First-principles data

According to r2SCAN+U, CoNi15Sr16O48 in Cm has a modulus of rigidity of 51 GPa and a modulus of elasticity in tension of 129 GPa.

At the r2SCAN meta-GGA level, the (02-21) surface plane of NiMn3Zr2 in R-3m shows a surface energy per unit area of 1.95 J m-2.

According to r2SCAN meta-GGA, Ni4ZrGe2 in P42/mnm has a K0 of 185 GPa.

At the r2SCAN meta-GGA level, the (10-1) surface plane of RbZn4B3O9 in P2/c (remark: perhaps lowered by a distortion) shows a surface energy per unit area of 0.64 J m-2.

At the r2SCAN+U level, olivine-type CoCaGeO4 shows a heat of formation of -2.24 eV per atom.

According to r2SCAN+rVV10, Sc5GeS5 in C2/m has a modulus of rigidity of 60 GPa and a modulus of elasticity in tension of 146 GPa.

According to r2SCAN meta-GGA, the (010) surface of MgCoAl2 in Cmcm (remark: on (010), N next to Mg, H to Co) has a NH3 dissociation barrier relative to the adsorbed molecule at the r2SCAN level of 0.90 eV and a r2SCAN TS energy for NH3 dissociation relative to the gas-phase molecule and clean surface of -0.057 eV.

At the r2SCAN meta-GGA level, MoTiC2 in R-3m shows a heat of formation of -0.52 eV per atom.